Computed values

## PtPdSi2 in Pmc21, (010) face, slab thickness = 12.0 Å
PBEsol results
density of states within about 0.2 eV of the Fermi energy: 0.454 states/eV per atom

## Bi2Te3-type In2Te3, two-dimensional structure, N = 2 layers
PBE+D3(BJ) results
density of states within about 0.2 eV of the Fermi energy: 0.356 states/eV per atom